Computed values

α-cristobalite SiO2(101) with 4.9 single silanols per nm², etch step (*NH)(*O)2SiF + CH3F(g) → (*O)2SiF2···*NH(CH3) (CH3F adding across the Si-N back bond; NH in place of one of the site's O neighbours), 1.63 nm² cell / r2SCAN+rVV10 (remark: this method missed its lab check on barriers) / activation barrier (from the adsorbed state) 2.53 eV / transition-state energy (relative to the separated reactants) 2.17 eV / reverse barrier 2.75 eV
otherwise H-covered Si(001)-2×1, reaction AsH2* + H* → AsH* + H2(g) (elimination from an adsorbed fragment; the group's H leaves with the other site's H, and its As atom bonds to that site) at the two atoms of one dimer (Si-AsH2 and Si-H), 2.36 nm² cell / RPBE//r2SCAN+rVV10 (remark: not checked against measurements; a structure isn't fully relaxed) / activation barrier 2.28 eV / reverse barrier (from the adsorbed products) 1.44 eV